At the ωB97M-V/C-PCM//B3LYP-D4 level, HF$_{2}$⁻ attack on a Ga(OH)$_{2}$(H$_{2}$O)-AsH$_{2}$ cluster representing GaAs with Ga–As bond rupture in aqueous medium (with 3 extra explicit water molecules and 1 M etchant, route where the new group first attaches to the metal) (remark: this method missed its lab check; includes the metal's uptake of water; the metal may hold too few waters) shows a free-energy difference at 25 °C (first intermediate, with the bond intact and a non-water entering group attached to the metal, minus separated reactants) of -27.5 kJ/mol and a G(INT2) − G(separated reactants) at 25 °C (bond intact, new non-aqua ligand on the metal) of 9.0 kJ/mol.

At the ωB97M-V/SMD//B3LYP-D4 level, the aqueous cleavage of the Ge-O bond of Ge(OH)F2-OGe(OH)3 (a cluster model of GeO2) by HF2⁻ (3 further explicit waters, etchant at 1 mol/L, associative path) (remark: this method missed its lab check) shows a free energy of intermediate 1 (adduct) at 25 °C with respect to the separated reactants of -13.0 kJ/mol, a Gibbs energy change from the separated reactants to transition state 2 (formation of the Ge–F bond accompanied by hydrogen transfer) at 25 °C of -3.2 kJ/mol, a Gibbs free energy of the second intermediate (adduct) relative to the separated reactants at 25 °C of -37.7 kJ/mol, a Gibbs free energy of TS3 (Ge-O bond cleavage) relative to the separated reactants at 25 °C of -19.5 kJ/mol and a relative Gibbs energy of intermediate 3 (adduct, 25 °C, separated reactants = 0) of -39.3 kJ/mol.

According to r2SCAN-D4/SMD//B3LYP-D4, In-As bond oxidation in an aqueous medium with Cl$_{2}$ as the oxidizing agent (InAs represented by an In(OH)$_{2}$(H$_{2}$O)-AsH$_{2}$ cluster) (3 additional explicit water molecules, 1 M etchant, stepwise oxidation) (remark: this method missed its lab check; includes the metal's uptake of water; the metal may hold too few waters) has a Gibbs energy of the first intermediate relative to the separated reactants (with the bond whole and a new group other than water on the metal after the oxidant has split, 25 °C) of -252.3 kJ/mol and a Gibbs energy of the second intermediate relative to the separated reactants (with the bond whole and a new group other than water on the metal after the oxidant has split, 25 °C) of -251.6 kJ/mol.

According to ωB97M-V/C-PCM//B3LYP-D4, Si-N bond scission by aqueous H$_{3}$PO$_{4}$ in Si(NHSiH$_{3}$)$_{2}$(NH$_{2}$)-NH$_{2}$ (a model cluster for Si3N4) (extra explicit waters: 3, etchant: 1 M, mechanism: associative) (remark: this method missed its lab check) has a free energy of intermediate 1 (adduct) at 25 °C with respect to the separated reactants of -31.8 kJ/mol, a free energy of the second transition state (2 hydrogen transfers) with respect to the isolated reactants at 25 °C of -18.8 kJ/mol, a Gibbs free energy of the second intermediate (adduct) relative to the separated reactants at 25 °C of -36.5 kJ/mol and a Gibbs free energy of TS3 (Si-N bond cleavage) relative to the separated reactants at 25 °C of -28.5 kJ/mol.

At the DLPNO-CCSD(T)/CBS//B3LYP-D4 plus ωB97M-V/SMD solvation level, H$_{3}$PO$_{4}$-assisted hydrolysis of the Si–N bond in the silicon nitride cluster model SiF$_{3}$-NHSiH$_{3}$ in aqueous solution (extra explicit waters: 3, etchant: 1 M, mechanism: associative) (remark: this method missed its lab check) shows a free energy of intermediate 1 (adduct) at 25 °C with respect to the separated reactants of 10.7 kJ/mol.

According to ωB97M-V/SMD//B3LYP-D4, Ga–N bond breaking mediated by two HF in the GaN model compound Ga(OH)$_{2}$(H$_{2}$O)-NHGa(OH)$_{2}$(H$_{2}$O) in water (3 more waters included explicitly, 1 mol dm⁻³ etchant with its components already associated, metal first takes up the new ligand) (remark: this method missed its lab check; includes the metal's uptake of water; the metal may hold too few waters; forms with a further bridge, which can be much lower, were left out) has a free-energy difference at 25 °C (first intermediate, with the bond intact and a non-water entering group attached to the metal, minus separated reactants) of -42.9 kJ/mol and a Gibbs energy of the Ga–F bond-forming transition state (TS2) at 25 °C measured from the reactants at infinite separation of -22.3 kJ/mol.

At the ωB97M-V/SMD//B3LYP-D4 level, Zr–N bond scission in ZrF$_{3}$-NHZr(OH)$_{3}$ (oxidized Zr nitride surface cluster) by aqueous H$_{2}$O$_{2}$ with retention of the O–O bond (with 3 extra explicit water molecules and 1 M etchant, route where the new group first attaches to the metal) (remark: this method missed its lab check; includes the metal's uptake of water; the metal may hold too few waters; forms with a further bridge, which can be much lower, were left out) shows a free-energy difference at 25 °C (first intermediate, with the bond intact and a non-water entering group attached to the metal, minus separated reactants) of -163.4 kJ/mol, a G(INT2) − G(separated reactants) at 25 °C (bond intact, new non-aqua ligand on the metal) of -194.2 kJ/mol and a TS3 free energy vs. free reactants (H transfer with Zr-N bond rupture, 25 °C) of -126.0 kJ/mol.

According to ωB97M-V/C-PCM//B3LYP-D4, the aqueous-phase Si–O bond-breaking reaction between H$_{3}$PO$_{4}$ and Si(OH)$_{2}$F-OH (extra explicit waters: 3, etchant: 1 M, mechanism: associative) (remark: this method missed its lab check) has a free energy of intermediate 1 (adduct) at 25 °C with respect to the separated reactants of 12.4 kJ/mol.

According to r2SCAN-D4/SMD//B3LYP-D4, the cleavage of the Si–O bond in the borosilicate glass model cluster SiF$_{3}$-OB(OH)$_{2}$ by aqueous H$_{3}$PO$_{4}$ (extra explicit waters: 3, etchant: 1 M, mechanism: associative) (remark: this method missed its lab check) has a free energy of intermediate 1 (adduct) at 25 °C with respect to the separated reactants of -6.6 kJ/mol.

According to ωB97M-V/C-PCM//B3LYP-D4, the splitting of the germanium model compound Ge(GeH$_{3}$)(OH)$_{2}$-GeH$_{3}$ at the Ge-Ge bond by the HF$_{2}$⁻ anion in water (extra explicit waters: 3, etchant: 1 M, mechanism: associative) (remark: this method missed its lab check) has a free energy of intermediate 1 (adduct) at 25 °C with respect to the separated reactants of 29.4 kJ/mol, a free energy of the second transition state (Ge–Ge bond breaking) with respect to the isolated reactants at 25 °C of 100.8 kJ/mol, a free energy of intermediate 2, with the bond cleaved and a new group on the centre, relative to the isolated reactants at 25 °C of 100.3 kJ/mol and a ΔG‡ for H transfer via TS3 measured from the separated reactants at 25 °C of 108.3 kJ/mol.

At the PBE0-D3(BJ)/SMD//B3LYP-D4 level, the aqueous reaction of H$_{3}$PO$_{4}$ with the Ga-silicate model cluster [Ga(OH)$_{3}$-OSi(OH)$_{3}$]⁻ to break the Ga-O bond (with 3 extra explicit water molecules and 1 M etchant, route where the new group first attaches to the metal) (remark: this method missed its lab check; includes the metal's uptake of water; the metal may hold too few waters; forms with a further bridge, which can be much lower, were left out) shows a free-energy difference at 25 °C (first intermediate, with the bond intact and a non-water entering group attached to the metal, minus separated reactants) of -52.9 kJ/mol and a ΔG of the product complex vs. separated reactants (25 °C) of -32.8 kJ/mol.

According to ωB97M-V/SMD//B3LYP-D4, the wet chemical oxidation of the Ge-Si bond in SiGe (cluster model GeH$_{2}$F-SiH$_{3}$) by HO$_{2}$⁻ in water (3 additional explicit water molecules, 1 M etchant, stepwise oxidation) (remark: this method missed its lab check) has a free energy of intermediate 1 (adduct) at 25 °C with respect to the separated reactants of 14.8 kJ/mol, a ΔG$_{INT2}$ vs. infinitely separated reactants, intact bond, 25 °C of -8.4 kJ/mol, an I3 Gibbs energy relative to the reactant asymptote, bond broken with nothing substituted in its place, 25 °C of -9.8 kJ/mol, a Gibbs energy of the fourth transition state relative to the separated reactants (Ge-O forms and O-O breaks, 25 °C) of 19.9 kJ/mol and a ΔG of the product complex vs. separated reactants (25 °C) of -471.5 kJ/mol.

At the r2SCAN-D4/SMD//B3LYP-D4 level, the aqueous cleavage of the Si-C bond of SiF3-CH2F (a cluster model of a low-k film, as made or after a plasma) by F⁻ (3 further explicit waters, etchant at 1 mol/L, associative path) (remark: this method missed its lab check) shows a free energy of intermediate 1 (adduct) at 25 °C with respect to the separated reactants of -36.6 kJ/mol, a Gibbs energy of the Si–O bond-forming transition state (TS2) at 25 °C measured from the reactants at infinite separation of -17.2 kJ/mol, a Gibbs free energy of the second intermediate (adduct) relative to the separated reactants at 25 °C of -25.8 kJ/mol, a ΔG$_{TS3}$ (relative to separated reactants, Si-C breaking, H transfer, T = 25 °C) of 69.4 kJ/mol and a ΔG of the product complex vs. separated reactants (25 °C) of -143.7 kJ/mol.

At the LC-ωPBE-D3(BJ)/SMD//B3LYP-D4 level, Ga–As bond cleavage in Ga(OH)$_{2}$(H$_{2}$O)-AsH$_{2}$ (GaAs cluster model) by acetic acid in aqueous solution (with 3 extra explicit water molecules and 1 M etchant, route where the new group first attaches to the metal) (remark: this method missed its lab check; includes the metal's uptake of water; the metal may hold too few waters) shows a free-energy difference at 25 °C (first intermediate, with the bond intact and a non-water entering group attached to the metal, minus separated reactants) of -15.7 kJ/mol and a free energy of the hydrogen-transfer transition state TS2 with respect to the isolated reactants at 25 °C of 44.9 kJ/mol.